LiPd2S3 [R-3m] was studied in r²SCAN+rVV10, where its lithium electric field gradient (Vzz) equals -0.02 ×10²¹ V/m², its asymmetry parameter η of the Li EFG tensor equals 0.00, its magnitude of the Li quadrupole coupling constant equals 0.019 MHz, its highest-frequency Li NQR line equals 0.010 MHz, its sulfur electric field gradient (Vzz) equals -3.51 ×10²¹ V/m² and its asymmetry parameter η of the S EFG tensor equals 0.48.
Within r²SCAN+rVV10, CsK2Pt3P2 [R-3m] is found to have a cesium electric field gradient (Vzz) of -10.4 ×10²¹ V/m², an asymmetry parameter η of the Cs EFG tensor of 0.00, a magnitude of the Cs quadrupole coupling constant of 0.859 MHz, a highest-frequency Cs NQR line of 0.184 MHz, a potassium electric field gradient (Vzz) of 0.78 ×10²¹ V/m² and an asymmetry parameter η of the K EFG tensor of 0.00.
Within r2SCAN meta-GGA, CaTi4Ir5 [P4/mmm] is found to have a calcium electric field gradient (Vzz) of -4.78 ×10²¹ V/m², an asymmetry parameter η of the Ca EFG tensor of 0.00, a magnitude of the Ca quadrupole coupling constant of 4.71 MHz and a highest-frequency Ca NQR line of 1.01 MHz.
Within r2SCAN meta-GGA, Ni9IrGe2 [P4/mmm] is found to have a germanium electric field gradient (Vzz) of -0.17 ×10²¹ V/m², an asymmetry parameter η of the Ge EFG tensor of 0.00, a magnitude of the Ge quadrupole coupling constant of 0.789 MHz and a highest-frequency Ge NQR line of 0.131 MHz.
Within r²SCAN+rVV10, Ba4N2F [R-3m] is found to have a nitrogen electric field gradient (Vzz) of 0.37 ×10²¹ V/m², an asymmetry parameter η of the N EFG tensor of 0.00, a magnitude of the N quadrupole coupling constant of 0.184 MHz, a highest-frequency N NQR line of 0.138 MHz, a fluorine electric field gradient (Vzz) of -0.42 ×10²¹ V/m² and an asymmetry parameter η of the F EFG tensor of 0.00.
Fr3Ce(PO4)2 [P-3m1] was studied in r²SCAN+U, where its phosphorus electric field gradient (Vzz) equals -1.89 ×10²¹ V/m² and its asymmetry parameter η of the P EFG tensor equals 0.00.
Within r2SCAN meta-GGA, La2Pt4GeP3 [P-4m2] is found to have a lanthanum electric field gradient (Vzz) of -1.96 ×10²¹ V/m², an asymmetry parameter η of the La EFG tensor of 0.38, a magnitude of the La quadrupole coupling constant of 9.74 MHz, a highest-frequency La NQR line of 2.06 MHz, a germanium electric field gradient (Vzz) of -9.19 ×10²¹ V/m² and an asymmetry parameter η of the Ge EFG tensor of 0.00.
MgZrInGa [Pmmm] was studied in r2SCAN meta-GGA, where its magnesium electric field gradient (Vzz) equals 1.49 ×10²¹ V/m², its asymmetry parameter η of the Mg EFG tensor equals 0.23, its magnitude of the Mg quadrupole coupling constant equals 7.19 MHz, its highest-frequency Mg NQR line equals 2.13 MHz, its zirconium electric field gradient (Vzz) equals 0.56 ×10²¹ V/m² and its asymmetry parameter η of the Zr EFG tensor equals 0.47.